We ran r2SCAN on a Zn atom (bonded to 4 O; 3.79 Å from the defect) at interstitial H (charge -1; as H on metal; nearest metals Zn at 1.7 Å, Ga at 1.8 Å, Zn at 2.2 Å, Zn at 3.0 Å and Zn at 3.1 Å) in amorphous Ga-Zn mixed oxide with a molar Ga-to-Zn ratio of 1:5 (remark: not checked against measurements; a learned potential made the glass; usually not the lowest form at this charge; without the cell's charged background, about 0.2 eV higher per unit of positive charge; with the core hole its sign may differ) and found that its initial-state zinc 1s core-electron binding energy minus its mean value in the film without defects is 0.13 eV and its initial-state ΔBE(Zn 1s) vs. the same atom without the defect is -0.07 eV.
We ran r2SCAN on a Zn atom (bonded to 4 O; 2.72 Å from the defect) at an O vacancy (charge 0; the missing O was bonded to 2 In and 2 Zn; nearest metals In at 1.2 Å, Zn at 2.0 Å, In at 2.5 Å, Zn at 2.7 Å and Zn at 3.6 Å) in amorphous In-Zn mixed oxide with a molar In-to-Zn ratio of 1:5 (remark: not checked against measurements; a learned potential made the glass; with the core hole its sign may differ) and found that its initial-state zinc 1s core-electron binding energy minus its mean value in the film without defects is 0.31 eV and its initial-state ΔBE(Zn 1s) vs. the same atom without the defect is 0.32 eV.
When a Zn atom (bonded to 5 O; 3.62 Å from the defect) at interstitial H (charge +1; as a hydroxyl; nearest metals Ga at 2.5 Å, Ga at 2.6 Å, Ga at 2.7 Å, Zn at 2.9 Å and Ga at 2.9 Å) in amorphous Ga-Zn mixed oxide with a molar Ga-to-Zn ratio of 2:1 is calculated with r2SCAN (remark: not checked against measurements; a learned potential made the glass; includes a lasting rearrangement of the glass; without the cell's charged background, about 0.2 eV higher per unit of positive charge; with the core hole its sign may differ), the initial-state zinc 1s core-electron binding energy minus its mean value in the film without defects is 0.18 eV and the initial-state ΔBE(Zn 1s) vs. the same atom without the defect is -0.01 eV.